DFT-r2SCAN predicts that ZnO (P63mc) with I on 1.39% of the O sites (5.9×10²⁰ cm⁻³) (periodic array of neutral dopants, at the undoped r2SCAN lattice, site symmetry 3m) (remark: not checked against measurements) has an average distance from I to its nearest neighbors of 2.589 Å, a minimum nearest-neighbour distance of I of 2.573 Å, a max. I NN distance of 2.636 Å, a deviation of the iodine position from the ideal site of 0.12 Å and an average first-nearest-neighbor (1NN) distance at the host site prior to substitution of 1.973 Å.